Calculated properties

| Formula | Symmetry | System | Method | Remark | Result |
|---|---|---|---|---|---|
| Ni4Pd3PtSi8 | Pm, No. 6 | neutral vacant Pd site (site 1 of 3), 32-atom cell, chemical potentials of the pure elements | OFR2 | doubtful: it includes the strain energy of another functional's geometry | formation energy 2.35 eV |
| Hf5N2 | P-1, No. 2 | substitutional Ti on the Hf site (site 3 of 3), 1/20 substitution | r²SCAN | - | substitution energy E_sub 0.10 eV |
| BaCuSe3Y | P2_1/m, No. 11 | - | PET-OMat-S (machine-learned potential) | - | mean atomic volume 27.5 Å3/atom |
| Ag2Al2Cu | Imm2, No. 44 | (0 1 0) facet, t_film = 7.5 Å | HSE | - | E_vac − EF 4.14 eV |
| Pd5AuIn3 | P63/mcm | neutral Pd vacancy (11-fold site), 36-atom cell, from the pure elements | r²SCAN | - | formation energy 0.55 eV |
| Y3Ru3Ga8 | C2/m | Fe substituting for Ru (4-fold site), 1 in 6 | HSE | - | DOS near EF (about ±0.4 eV) 0.370 states/eV per atom; spin polarization ratio near the Fermi energy 2.59 %; total magnetic moment per cell 3.238 μB; highest spin moment of any atom 3.260 μB |
| Rh8Ru | I4/mmm, No. 139 | (1 0 0) facet, t_film = 4.0 Å | r²SCAN | - | DOS near EF (about ±0.2 eV) 1.619 states/eV per atom |
| Y8Sb3Te4 | C2/m | Bi substituting for Sb (site 1 of 2), 1 in 6 | r²SCAN | - | DOS near EF (about ±0.4 eV) 0.467 states/eV per atom |
| CaGeO8P2 | C2/c, No. 15 | neutral P interstitial, 48-site supercell | LDA | doubtful: the run may have ended in a false, metastable or unconverged electronic or spin state | total magnetic moment per cell 0.000 μB; highest spin moment of any atom 0.000 μB |
| MgLaSn | P63/mmc | neutral La vacancy (site 1 of 2), 36-atom cell | HSE | - | DOS near EF (about ±0.4 eV) 0.439 states/eV per atom |
| Cu4Si2Ti3 | P-62m, No. 189 | (10-10) facet, t_film = 10.5 Å | r²SCAN | - | E_vac − EF 3.63 eV |
| PbSi2Sn3 | I-4m2, No. 119 | - | GGA-PBEsol | doubtful: it relaxed to a cell whose proportions differ from the given one's by over 8% | DOS near EF (about ±0.4 eV) 0.146 states/eV per atom |
| ordered AlP0.5As0.5 | I-42d, No. 122 | (1 1 0) facet, t_film = 3.9 Å | GGA-PBEsol | - | calculated Eg 2.03 eV |
| Se5TaTe3W3 | P3m1, No. 156 | - | MVS | - | DOS near EF (about ±0.4 eV) 0.208 states/eV per atom |
| Al2Ga2NP3 | R3m, No. 160 | (11-20) facet, t_film = 3.7 Å | r2SCAN+D3(BJ) | - | ionization potential 6.05 eV |
| Mg2Ag2In | - | (100) film, about 8 Å thick (on the ordered crystal's own axes), with Hg for the outermost Ag | LDA (VWN) | doubtful | DOS near EF (about ±0.2 eV) 0.398 states/eV per atom |
| IrPd3Sc2Si4 | P-4m2, No. 115 | neutral vacant Ir site, 40-site supercell | r²SCAN | - | DOS near EF (about ±0.4 eV) 0.420 states/eV per atom |
| FePdRh | P4/nmm, No. 129 | (1 0 0) facet, t_film = 5.4 Å | LDA | doubtful: it includes the strain energy of another functional's geometry | specific surface energy 2.76 J/m² |
| HfNb2WN4 | P-6m2 | - | GGA-PBEsol | - | enthalpy of formation -1.12 eV/atom |
| In2Al4As3Sb3 | P3m1 | Ge substituting for As (site 1 of 3), 1 in 9 | r²SCAN | - | unit cell dimension a 4.282 Å; unit-cell edge length c 21.09 Å; average distance from the dopant site to its 4 nearest neighbors 2.547 Å; lattice volume change on a per-atom basis 0.017 % |
| Nb13W3 | Amm2, No. 38 | neutral vacant Nb site (site 7 of 7), 32-site supercell | r2SCAN+D3(BJ)-ATM | - | DOS near EF (about ±0.4 eV) 1.083 states/eV per atom |
| SSiU | P4/nmm, No. 129 | (1 0 0) facet, t_film = 5.6 Å | GGA-PBEsol | - | total magnetic moment per atom 0.60 Bohr magnetons per atom |
| Ba2TiRuO6 | P4/mmm | neutral O interstitial, 30-atom cell | HSE | - | DOS near EF (about ±0.4 eV) 0.022 states/eV per atom; spin polarization ratio near the Fermi energy -94.30 %; total magnetic moment per cell 6 μB; highest spin moment of any atom 1.285 μB |
| K2NiF4-type Ba2O4Zr | - | substitutional Pt on the Zr site, 1/5 substitution | r²SCAN | - | substitution energy E_sub 8.77 eV |